Simulation summary

Q: What does transition-state theory on optB88-vdW//r2SCAN+rVV10 give for tetrakis(dimethylamido)hafnium adsorbed on a full inhibitor layer of (dimethylamino)trimethylsilane (bound by SiMe3(NMe2) + H* → SiC3H9* + C2H7N; 2.5 per nm²), less one molecule per cell, on OH-terminated disordered RuO₂ layer on Ru(0001) at 3.8 OH/nm², modelling native ruthenium oxide (in-plane cell area 1.57 nm²) (remark: not checked against measurements; its electronic state is in doubt; one patch of a glass that a learned potential made; with estimated vibrations)?
A: The Arrhenius activation energy of molecular desorption (250 °C) is 1.14 eV, the log10 of the rate constant of molecular desorption in s⁻¹ (150 °C) is 5.5, the log10 of the rate constant of molecular desorption in s⁻¹ (250 °C) is 8.1 and the log10 of the rate constant of molecular desorption in s⁻¹ (350 °C) is 9.9.